[r2SCAN] intermetallic Ca4PdPt in P4/mmm, No. 123: N(EF) including spin-orbit coupling = 0.29 per eV per atom
[r2SCAN] BiC2PSc4 in P-6m2, No. 187: N(EF) including spin-orbit coupling = 0.16 per eV per atom
[r2SCAN] intermetallic NiIr5 in Cm, No. 8: N(EF) including spin-orbit coupling = 1.15 per eV per atom, atomization energy per atom with SOC = 6.02 eV/atom
[r2SCAN+rVV10] La6Sn2BiTe3 in C2/m: N(EF) including spin-orbit coupling = 0.25 per eV per atom
[r2SCAN+rVV10] barium bismuth bromide (Ba4BiBr3) in Cmmm, No. 65: N(EF) including spin-orbit coupling = 0.49 per eV per atom
[r2SCAN] intermetallic Nb3WFe8 in P3m1, No. 156: N(EF) including spin-orbit coupling = 0.80 per eV per atom, atomization energy per atom with SOC = 5.27 eV/atom
[r2SCAN] La2AuGa10 in I4/mmm: N(EF) including spin-orbit coupling = 0.25 per eV per atom
[r2SCAN] intermetallic Fe4CoIr5 in Pmmm, No. 47: N(EF) including spin-orbit coupling = 0.48 per eV per atom, atomization energy per atom with SOC = 5.64 eV/atom
[r2SCAN] Li2HfAl9 in P4/mmm: N(EF) including spin-orbit coupling = 0.29 per eV per atom, atomization energy per atom with SOC = 3.66 eV/atom
[r2SCAN] intermetallic TaNb2Mn in I4/mmm, No. 139: N(EF) including spin-orbit coupling = 0.67 per eV per atom, atomization energy per atom with SOC = 5.83 eV/atom
[r2SCAN] intermetallic MgRuSn2 in Cmcm, No. 63: N(EF) including spin-orbit coupling = 0.24 per eV per atom
[r2SCAN+rVV10] strontium lanthanum neptunium phosphide (Sr2LaNpP4) in P2/m, No. 10: N(EF) including spin-orbit coupling = 0.24 per eV per atom
[r2SCAN] intermetallic RhPdAuSn in Pmmm, No. 47: N(EF) including spin-orbit coupling = 0.33 per eV per atom
[r2SCAN] intermetallic Sc2HfCo2 in C2/c, No. 15: N(EF) including spin-orbit coupling = 0.74 per eV per atom, atomization energy per atom with SOC = 4.81 eV/atom
[r2SCAN] As3PSn4 in P4/mmm, No. 123: N(EF) including spin-orbit coupling = 0.34 per eV per atom
[r2SCAN] zirconium iron antimonide (Zr10FeSb5) in I422, No. 97: N(EF) including spin-orbit coupling = 0.67 per eV per atom
[r2SCAN+rVV10] intermetallic SrZn2Bi2 in Fmmm, No. 69: N(EF) including spin-orbit coupling = 0.22 per eV per atom
[r2SCAN] intermetallic Au2CuIn in I-4m2, No. 119: N(EF) including spin-orbit coupling = 0.28 per eV per atom
[r2SCAN] BiNpPuO2 in Cmcm: N(EF) including spin-orbit coupling = 0.62 per eV per atom
[r2SCAN+rVV10] O5Te2Ti2Y2 in I4/mmm, No. 139: N(EF) including spin-orbit coupling = 0.17 per eV per atom
[r2SCAN] B2GeHf2Ru5 in P4/mbm, No. 127: N(EF) including spin-orbit coupling = 0.36 per eV per atom
[r2SCAN] intermetallic Ru2AuZn9 in P4/mmm, No. 123: N(EF) including spin-orbit coupling = 0.35 per eV per atom
[r2SCAN] K2O6Rb3Te in C2/m, No. 12: N(EF) including spin-orbit coupling = 0.81 per eV per atom
[r2SCAN] Ac4Rh3 in C2/m: N(EF) including spin-orbit coupling = 0.59 per eV per atom
[r2SCAN] intermetallic Hf2PtZn in P4/mmm, No. 123: N(EF) including spin-orbit coupling = 0.66 per eV per atom, atomization energy per atom with SOC = 5.29 eV/atom
[r2SCAN] calcium gold silicide (Ca2AuSi3) in Fmmm, No. 69: N(EF) including spin-orbit coupling = 0.13 per eV per atom
[r2SCAN] tungsten aluminum boride (W2AlB2) in P4/mbm, No. 127: N(EF) including spin-orbit coupling = 0.38 per eV per atom, atomization energy per atom with SOC = 6.56 eV/atom
[r2SCAN] yttrium platinum zinc silicide (Y2Pt3ZnSi4) in P-4m2, No. 115: N(EF) including spin-orbit coupling = 0.28 per eV per atom, atomization energy per atom with SOC = 5.40 eV/atom
[r2SCAN] MnPd5Au6 in Immm: N(EF) including spin-orbit coupling = 0.34 per eV per atom
[r2SCAN] barium rhodium iridium germanide (Ba2Rh3IrGe4) in P-4m2, No. 115: N(EF) including spin-orbit coupling = 0.22 per eV per atom
[r2SCAN] yttrium gallium antimonide (Y4GaSb) in C2/c, No. 15: N(EF) including spin-orbit coupling = 0.65 per eV per atom
[r2SCAN] strontium plutonium ruthenium oxide (Sr2PuRuO6) in P21/c, No. 14: N(EF) including spin-orbit coupling = 0.15 per eV per atom